Simulation summary

1. orthorhombic RbTl3O5 (space group Pnma, no. 62): r2SCANh calculated E_gap 1.08 eV
2. BiTaO4 (space group Pbcn): HSE06 calculated E_gap 4.06 eV; vs experimental value: BiTaO4 (phase not stated): band gap 2.7 eV
3. monoclinic NaCu3F7 (space group C2/c, no. 15): r2SCAN+U calculated E_gap 3.01 eV
4. monoclinic Ag2InGaTe2Se2 (space group C2, no. 5): HSE06 calculated E_gap 1.15 eV
5. imiterite (Ag2HgS2): rev-vdW-DF2 calculated E_gap 0.43 eV
6. monoclinic Sr5Ta2O10 (space group P2_1, no. 4): r2SCANh calculated E_gap 4.68 eV
7. trigonal Mg3Se2S (space group P-3m1, no. 164): G0W0 with spin-orbit coupling calculated E_gap 3.62 eV
8. orthorhombic Si2(CN2)N2 (space group Aea2, no. 41): HSE06 calculated E_gap 5.77 eV
9. orthorhombic Bi2Se2S (space group Pnma, no. 62): DD-RSH-CAM with spin-orbit coupling calculated E_gap 1.00 eV
10. triclinic Pb4La2O7 (space group P-1, no. 2): DD-r2SCANH with spin-orbit coupling calculated E_gap 3.66 eV
11. rhombohedral Sb8Te9 (space group R-3m, no. 166): HSE06+D3 calculated E_gap 0.00 eV
12. chalcopyrite CuGaTe2: DD-RSH-CAM with spin-orbit coupling calculated E_gap 1.48 eV; vs experimental value: band gap 1.23 eV (chalcopyrite)